{"formula": "NbOBr2", "sg": "C2", "xc": "HSE06+D3", "computed minimum direct energy gap [eV]": 2.091}
{"formula": "CTe2", "sg": "Pbcn", "case": "+2.4% biaxial strain in the (001) plane", "xc": "HSE06+D3", "computed minimum direct energy gap [eV]": 1.787}
{"formula": "C8H16N2O8S2", "sg": "P-1", "xc": "HSE06+D3", "computed minimum direct energy gap [eV]": 4.796}
{"formula": "Li10 O9 Zn4", "sg": "No. 137", "case": "+1% (001) biaxial strain", "xc": "DD-RSH-CAM", "computed minimum direct energy gap [eV]": 6.095}
{"formula": "Mg2Sc2O5", "sg": "P63/mmc", "case": "-1.5% uniaxial strain along [1-100]", "xc": "DFT-HSE06", "computed minimum direct energy gap [eV]": 5.179, "strain energy per atom [meV per atom]": 1.407, "uniaxial stress (tension positive) [GPa]": -2.303}
{"formula": "Ca1 O6 Pb2 Ti1", "sg": "No. 216", "xc": "BEEF-vdW", "computed minimum direct energy gap [eV]": 2.151}
{"formula": "Hf3 Pt1 S2 Se6", "sg": "No. 10", "case": "uniaxially strained by +1% along [010]", "xc": "r²SCAN50", "computed minimum direct energy gap [eV]": 3.186}
{"formula": "O4 Se1 Te1", "sg": "No. 46", "xc": "DFT-HSE06", "computed minimum direct energy gap [eV]": 4.261}